DFT results

Calculations on Ag5Ca4Sc (space group P4/mmm, no. 123) with r2SCAN meta-GGA yield a mean Bader basin volume (Ca) of 15.0 Å³, a mean Bader basin volume (Sc) of 12.7 Å³ and a mean Bader basin volume (Ag) of 33.2 Å³.

With r2SCAN meta-GGA, we obtain for Cu2GeHgS3Te (space group Cm, no. 8) a mean Bader basin volume (Cu) of 14.6 Å³, a mean Bader basin volume (Hg) of 25.1 Å³, a mean Bader basin volume (Ge) of 15.4 Å³, a mean Bader basin volume (Te) of 32.8 Å³ and a mean Bader basin volume (S) of 24.3 Å³.

Calculations on Gd6O12Os (space group R-3, no. 148) with r2SCAN meta-GGA yield a mean Bader basin volume (Gd) of 14.6 Å³, a mean Bader basin volume (Os) of 10.5 Å³ and a mean Bader basin volume (O) of 14.1 Å³.

Calculations on RbTbZnTe3 (space group Cmcm) with r2SCAN+rVV10 yield a mean Bader basin volume (Rb) of 29.0 Å³, a mean Bader basin volume (Tb) of 18.0 Å³, a mean Bader basin volume (Zn) of 16.4 Å³ and a mean Bader basin volume (Te) of 46.6 Å³.

With r2SCAN meta-GGA, we obtain for F6PbRbSc (space group Imma, no. 74) a mean Bader basin volume (Rb) of 28.6 Å³, a mean Bader basin volume (Pb) of 21.4 Å³, a mean Bader basin volume (Sc) of 8.1 Å³ and a mean Bader basin volume (F) of 16.9 Å³.

Calculations on Cl6In2Pu (space group P21/c, no. 14) with r2SCAN+U yield a mean Bader basin volume (In) of 31.8 Å³, a mean Bader basin volume (Pu) of 17.9 Å³ and a mean Bader basin volume (Cl) of 33.6 Å³.

Calculations on AgGe4La2Pt3 (space group P-4m2, no. 115) with r2SCAN meta-GGA yield a mean Bader basin volume (La) of 21.4 Å³, a mean Bader basin volume (Pt) of 23.4 Å³, a mean Bader basin volume (Ag) of 18.9 Å³ and a mean Bader basin volume (Ge) of 16.5 Å³.

With r2SCAN meta-GGA, we obtain for Ir2La3Sn7 (space group Cmmm, no. 65) a mean Bader basin volume (La) of 23.8 Å³, a mean Bader basin volume (Ir) of 26.2 Å³ and a mean Bader basin volume (Sn) of 26.5 Å³.

Calculations on C12H16N2O4 (space group P21/c) with r2SCAN+rVV10 yield a mean Bader basin volume (C) of 8.9 Å³, a mean Bader basin volume (H) of 5.1 Å³, a mean Bader basin volume (O) of 15.9 Å³ and a mean Bader basin volume (N) of 13.6 Å³.

Calculations on Ir4Ti11Zn9 (space group Cmmm, no. 65) with r2SCAN meta-GGA yield a mean Bader basin volume (Ti) of 11.3 Å³, a mean Bader basin volume (Ir) of 22.3 Å³ and a mean Bader basin volume (Zn) of 17.9 Å³.

With r2SCAN+rVV10, we obtain for Y5Ge2Bi2 (space group Cmce) a mean Bader basin volume (Y) of 17.6 Å³, a mean Bader basin volume (Ge) of 33.2 Å³ and a mean Bader basin volume (Bi) of 44.6 Å³.

With r2SCAN+U, we obtain for MgMnO12V4 (space group C2, no. 5) a mean Bader basin volume (Mg) of 5.2 Å³, a mean Bader basin volume (Mn) of 9.9 Å³, a mean Bader basin volume (V) of 7.5 Å³ and a mean Bader basin volume (O) of 16.4 Å³.